Simulation summary

Within r2SCAN, an O atom (bonded to 2 In and 1 Ga; 3.11 Å from the defect) at an O vacancy (charge 0; the missing O was bonded to 3 In and 1 Zn; nearest metals Zn at 1.6 Å, In at 2.0 Å, In at 2.3 Å, In at 2.5 Å and Zn at 3.0 Å) in InGaZnO₄ in the amorphous state (remark: not checked against measurements; a learned potential made the glass; with the core hole its sign may differ) is found to have an initial-state O 1s binding energy relative to the average for oxygen in the defect-free film of 0.15 eV and an initial-state O 1s core-level binding energy shift relative to the same atom in the defect-free structure of 0.25 eV.